{"compound": "beta-Y5Mg24", "system": "Mg–Y exchange defect, charge: 0", "method": "r2SCAN meta-GGA", "E_f (close antisite pair) [eV]": 0.31}